| Formula | Symmetry | Case | Functional | Remark | Result |
|---|---|---|---|---|---|
| inverse spinel MgGa2O4 | Imma | F on O's site, site 8h at 0 0.01 0.24, in the growth that favours it most | r²SCAN with HSE06 band edges | - | formation energy with Fermi level in mid gap -0.40 eV |
| ScTi2Cu4 | I4/mmm | (110) surface, ending in ScTi2Cu4 over ScTi2Cu4 | DFT-r2SCAN | - | surface energy 1.70 J/m2 |
| Ag2Al2TeSe3 | C2 | (001) surface, ending in Ag over Te, from the bulk band edges | DFT-HSE06 | - | ionization energy 5.91 eV |
| W2SeS3 | P-6m2 | S vacancy, site 2g at 0 0 0.31, in the growth that favours it most | r²SCAN+rVV10 with HSE06 band edges | - | formation energy with Fermi level in mid gap 2.12 eV |
| monoclinic Ba2WO3F4 | #9 | S_F, site at 0.46 0.17 0.19, multiplicity 4, Wyckoff letter a | r²SCAN with HSE06 band edges | further charges may be stable | emission width at 300 K (hole capture at charge -1) 0.69 eV |
| beta-silicon nitride | - | Ge_Si–Si_N complex | DFT-HSE06 | Ge_Si–Si_N can rearrange into a lower defect; shallow levels aren't counted | highest stable charge 3 e |
| tetragonal BaMo4O8(PO4)2 | #121 | H_i | DFT-HSE06 | - | transition level above valence band (+1/0) 2.20 eV; transition level below conduction band (+1/0) 1.02 eV; transition level above valence band (0/-1) 2.97 eV; transition level below conduction band (0/-1) 0.24 eV |
| tetragonal calcium carbide | #139 | excess electron self-trapped as a small polaron | DFT-r2SCAN | no self-trapped carrier was found | trapping energy 0.00 eV |
| CaLa2Se3 | P-3m1 | (10-10) surface, ending in Se (out of LaSe) over La (out of LaSe) and CaSe | r²SCAN+rVV10 | - | surface energy 1.14 J/m2 |
| diamond cubic silicon | #227 | In_Si–O_i complex | DFT-HSE06 | shallow levels aren't counted | highest stable charge 1 e; lowest stable charge -1 e |
| tetragonal Mg2ZnN2 | #139 | Al_Mg | r²SCAN with HSE06 band edges | further charges may be stable | transition level below conduction band (+1/0) 0.04 eV |
| Ca2Ir2O7 | Fd-3m | (100) surface, ending in 2 O (out of 5 O) over O and, on the other side, ending in 3 O (out of 5 O) over O | DFT-r2SCAN | - | mean surface energy 1.87 J/m²; mean tensile surface stress averaged over directions 0.0 N/m |
| (100)-oriented β1-NiZn surface | - | terminated by a half-occupied layer of Ni, with Zn beneath | DFT-r2SCAN | - | surface energy 2.03 J/m2 |
| triclinic Mn2FeMoO6 | #1 | - | r²SCAN+U | - | computed least direct gap 0.88 eV |
| antifluorite Mg2Ge | Fm-3m | (110) surface, ending in half a plane of Mg2Ge over Mg2Ge | DFT-r2SCAN | - | computed gap at face 0.44 eV |
| monoclinic Lu2WO6 | #13 | - | DFT-r2SCAN | - | energy above hull 0.0 meV/atom; cohesive energy 7.02 eV/atom; density 9.75 g/cm³; formation energy with spin-orbit coupling -3.273 eV/atom |
| (100)-oriented monoclinic Ag2HgGeTe2S2 surface | #5 | Ag-terminated, with Te beneath | r²SCAN+rVV10 | - | tensile surface stress averaged over directions 0.1 N/m |
| RuPSe | P21/c | Ru vacancy | r²SCAN with HSE06 band edges | further charges may be stable | zero phonon line (electron capture at charge +1) 0.41 eV; relaxation energy (electron capture at charge +1) 0.11 eV; mean phonon energy (electron capture at charge +1) 29 meV; lower bound on the Huang Rhys factor (electron capture at charge +1) 3.7; classical barrier to nonradiative capture (electron capture at charge +1) 0.22 eV; emission peak if radiative (electron capture at charge +1) 0.31 eV |
| (11-20)-oriented hexagonal octalithium silicate surface | #185 | O-terminated, with 3 Li (out of Li3O) and Li2O2 beneath, from the bulk band edges | DFT-r2SCAN | - | ionization energy 5.32 eV |
| (001)-oriented monoclinic AgVTeO5 surface | #14 | terminated by 2 O, with V beneath, from the bulk band edges | DFT-r2SCAN | - | ionization energy 6.79 eV |
| MgCd3O4 | P-43m | (100) surface, ending in half a plane of Cd over 2 O | DFT-r2SCAN | - | tensile surface stress averaged over directions -0.8 N/m |
| trigonal PdPt2Te6 | #162 | - | r²SCAN+rVV10 | - | exfoliation energy 31.3 meV/Å²; exfoliation energy 148 meV/atom; layer ionisation energy 4.85 eV |
| tetragonal Cu2InAlTe4 | #121 | H_i | DFT-HSE06 | - | transition level above valence band (+1/-1) 0.54 eV; transition level below conduction band (+1/-1) 0.65 eV |
| I-copper tungsten sulfide | - | F_S | r²SCAN+rVV10 with HSE06 band edges | - | emission width at 300 K (hole capture at charge 0) 0.28 eV |
| (001)-oriented monoclinic Ba4Sn2O surface | #11 | terminated by 2 Ba, with Sn beneath | DFT-r2SCAN | - | work function 2.01 eV |
| (0001)-oriented rhombohedral Cu3Cr8SnS16 surface | #160 | terminated by a half-occupied layer of Cr, with Sn beneath | DFT-r2SCAN | - | work function 4.41 eV |
| (301)-oriented tetragonal Ag2PdF4 surface | #139 | terminated by 2 F (out of AgF2), with Ag (out of AgF2) and Pd beneath, from the bulk band edges | DFT-r2SCAN | - | electron affinity 5.02 eV |
| rhombohedral PbSnTe2 | #160 | Bi_Pb, growth conditions giving the lowest defect formation energy | r²SCAN+rVV10 with HSE06 band edges | further charges may be stable | formation energy with Fermi level in mid gap 0.09 eV |
| orthorhombic Ti3RuO8 | #71 | neutral V_O, 8m, x = 0.24, y = 0, z = 0.2, oxygen-rich environment | DFT-r2SCAN | - | unrelaxed formation energy 4.83 eV; change of net moment 0.1 μB |
| (001)-oriented orthorhombic CoPd5 surface | #65 | CoPd2-terminated, with 3 Pd beneath and, on the other side, terminated by 3 Pd, with CoPd2 beneath | DFT-r2SCAN | - | mean surface energy 1.77 J/m²; mean tensile surface stress averaged over directions 2.0 N/m |
| (10-12)-oriented hexagonal SrPdAs surface | #194 | PdAs-terminated, with 2 Sr beneath | DFT-r2SCAN | - | work function 3.81 eV |
| 1T-silicon ditelluride | #164 | - | r²SCAN+rVV10 | - | computed band gap with spin-orbit coupling 0.00 eV |